Simulation summary

additional iridium atom in the amorphous Cu₅₀Ta₅₀ matrix, initial guess: largest voids, structure relaxed, mean across sites | r2SCAN (remark: this method missed its lab check; a learned potential made the glass; other atoms move most in some hops; single hops understate the barrier to diffusion) | migration barrier of the lowest-energy single hop, relative to its starting site: 1.65 eV
SiF₄ adsorbate on Si(111) with a complete Si–H termination layer, 0.87 intact molecules per nm² | r²SCAN+rVV10 | closest-contact distance between adsorbate Si and surface H atoms not bonded to each other: 2.95 Å | largest Δr(Si–F) upon adsorption: 0.002 Å
gas-phase reaction V(NCO)4 → V(NCO)3 + NCO | PBE0-D3(BJ) | V-N bond length to the leaving ligand in the reactant: 1.822 Å | total Wiberg-Mayer bond index to the leaving ligand: 0.89 | relaxed force constant of the dissociating bond: 366 N/m | total Bader charge of the departing ligand in the reactant complex: -0.54 e | ΔE_elec for dissociation into unrelaxed fragments: 365 kJ/mol
the reaction CH3N(CH3)CHO* + O* → CH3N(CH3)CO* + OH* on Cu(111) | optB88-vdW//rev-vdW-DF2 (remark: not checked against measurements) | ΔE of reaction with adsorbates at infinite separation: -0.10 eV
rutile GeO2 [P42/mnm], Ga on Ge's site, charge -1, no free-carrier scattering, averaged over directions | PBEsol (partly with r²SCAN force constants) + T-matrix and Boltzmann transport (remark: the same calculation in r2SCAN missed its lab check on dopants that give free carriers; the defect's scattering is probably a little low) | defect concentration n_d that lowers κ_L by 10% at 300 K: 3.1e+20 cm⁻³
H-terminated Si(001)-(2×1) apart from the reaction site, with one subsurface Sb atom directly below the reaction site, reaction Si2H6(g) → SiH3* + SiH3* (dissociative adsorption) at the two atoms of one dimer (bare Si and bare Si), 2.36 nm² surface cell | r²SCAN+rVV10 | product r(Si–Si), min of 2 new bonds: 2.33 Å | length after reaction of the longer of the two Si-Si bonds formed: 2.34 Å
Si₂Ti [Fddd], Ni diffusion by exchange with a vacancy, occupying the Ti lattice site, associated with a missing Ti atom, lattice constants in the order c > b > a | PBEsol on r²SCAN geometries (remark: not checked against measurements) | vacancy–solute binding energy, positive for attraction: 0.46 eV
indium–bismuth neutral-atom pair in isolation, lowest state found, E(AB) − E(A) − E(B) | scalar-relativistic LDA (remark: not checked against measurements) | energy relative to the separated atoms at R = 0.9 Å: 554.6 eV | energy relative to the separated atoms at R = 1 Å: 351.4 eV | energy relative to the separated atoms at R = 1.1 Å: 223.4 eV
bixbyite In₂O₃, Mo_In defect, minimum-energy configuration at every charge state | r2SCAN (remark: the supercell may bias an open shell's anisotropy; not checked against measurements) | lowest (most negative or least positive) strain derivative of the formation energy among defect orientations, (001) biaxial tension, charge state +1, Fermi level at the valence band maximum: 36 meV/% | (dE_f/dε_∥)_max over orientations, (001) biaxial strain, tension positive, q = +1, E_F = E_VBM: 43 meV/% | strain derivative of the defect formation energy for uniaxial stress along [110] (tensile strain positive), charge state +1, E_F at the VBM, minimum over defect orientations: 2 meV/% | maximum strain derivative of the defect formation energy over orientations, uniaxial tension along [110], charge state +1, Fermi level at the VBM: 24 meV/%
a regular Al-O bond near the interface of amorphous ZrO2 on amorphous Al2O3, 1.0 Å into the amorphous Al2O3 from interface 1, total charge 0, reaction: among the atoms of Al-O + HF, a step that breaks Zr-F, Zr-F, O-Al, O-H and Al-O and forms O-H, Al-F and Al-F | RPBE (remark: one path at one site in one model; a more direct path may be much lower; an end point may not be fully relaxed; not checked against measurements) | E_a,fwd: 1.54 eV | back-reaction barrier, E_b,rev: 1.59 eV
strontium–lead neutral-atom pair in isolation, lowest state found, E(AB) − E(A) − E(B) | scalar-relativistic MP2 (remark: not checked against measurements) | energy relative to the separated atoms at R = 0.45 Å: 5122.0 eV | energy relative to the separated atoms at R = 0.5 Å: 3658.6 eV | energy relative to the separated atoms at R = 0.6 Å: 2009.7 eV | energy relative to the separated atoms at R = 0.7 Å: 1187.7 eV | energy relative to the separated atoms at R = 0.8 Å: 722.3 eV | energy relative to the separated atoms at R = 0.9 Å: 447.6 eV
Zr2Sb [I4/mmm], r2SCAN structure | r²SCAN + Boltzmann transport with a constant mean free path (remark: this method missed its lab check; so anisotropic that a polycrystal's value can lie far from the mean) | ordinary R_H at 295 K (H ∥ a, low-field limit, negative if electron-like): 4.23 ×10⁻¹⁰ m³/C | low-field ordinary R_H (295 K, H ∥ c): 0.591 ×10⁻¹⁰ m³/C | directionally averaged low-field Hall coefficient R_0 at T = 295 K: 3.02 ×10⁻¹⁰ m³/C